S6Sn3Te2Ti (P3m1), P replacing S (PS) (site 3 of 6), 1 in 24 by LDA → density of states within about 0.4 eV of the Fermi level 0.295 states/eV per atom